Simulation summary

SevenNet-0 (machine-learned potential) run on LuSi2TaO8 (I-4), neutral O monovacancy (V_O) (site 1 of 2), 24-atom simulation cell, with respect to the elemental phases finished: formation enthalpy = 5.8 eV